formula; symmetry; method; rigidity modulus [GPa]; Young modulus [GPa]
SrRb2B3CN2; C2, monoclinic; r²SCAN+rVV10; 22; 55
Na3Cd2SbO6; Fddd; DFT-r2SCAN; 52; 132
In5La3O12; Ia-3d, cubic; DFT-r2SCAN; 53; 141
TiTaRu2IrGeSi; Cc; DFT-r2SCAN; 104; 271
Pd8La2Si3As2; Cmce, orthorhombic; DFT-r2SCAN; 38; 104
V2AsSe; P21/m, monoclinic; DFT-PBEsol; 77; 195
Sn9CsSe12S6; P-3m1, trigonal; r²SCAN+rVV10; 8; 20
W4V2B2C5; P-6m2, hexagonal; DFT-r2SCAN; 243; 596
Pt6La2Si; P-3m1, trigonal; DFT-r2SCAN; 49; 133
Al4Ta4Si2C9; P-3m1, trigonal; DFT-r2SCAN; 169; 410
Sn2HgLaP2; P-3m1, trigonal; DFT-r2SCAN; 11; 31
Re23Ti3Si3; Cm, monoclinic; DFT-r2SCAN; 107; 290